Calculated properties

According to MACE-MPA-0 (machine-learned potential), tetragonal AlIn<sub>2</sub>As<sub>3</sub> (space group I-4m2) (-3% uniaxial strain along [110], other dimensions held) has a strain-induced change in total energy of 6.017 meV/atom and a uniaxial stress (+ tensile, − compressive) of -2.346 GPa.

According to PET-OMat-S (machine-learned potential), cubic WV (space group Pm-3m) has a volume per atom of 15 Å3/atom.

At the PET-OMat-S (machine-learned potential) level, cubic Ba2BiTaO6 (space group Fm-3m) (+1% biaxial strain in the (110) plane) shows a strain-induced change in total energy of 2.044 meV/atom and an average in-plane stress (σ<sub>xx</sub> + σ<sub>yy</sub>)/2 (tensile > 0) of 1.943 GPa.

At the GGA-PBE level, monoclinic Ir<sub>3</sub>RuSi<sub>8</sub> (space group C2/m) shows an average distance from the Ir site to its 8 nearest neighbors of 2.479 Å.

According to PET-OMAD-S (machine-learned potential), monoclinic NbTi<sub>7</sub>N<sub>8</sub> (space group C2/m) has a ΔE<sub>f</sub> of -1.9 eV per atom.

According to MACE-MPA-0 (machine-learned potential), Na6SbAsO8 (space group P23) has a volume per atom of 15 Å3/atom.

At the GGA-PBE level, orthorhombic ordered W<sub>0.5</sub>Mo<sub>0.5</sub> (space group Cmmm) (-1.6% uniaxial strain along [001]) shows a density of states within about 0.2 eV of the Fermi energy of 0.541 states/eV per atom, a Fermi velocity averaged over the Fermi surface of 7.597 10⁵ m/s, a strain-induced change in total energy of 4.319 meV/atom and a uniaxial stress (+ tensile, − compressive) of -5.545 GPa.

At the WC level, tetragonal FeSrO<sub>2</sub> (space group P4/mmm) (+0.8% biaxial strain in the (001) plane) shows a magnetization M of 0.7 μB per atom.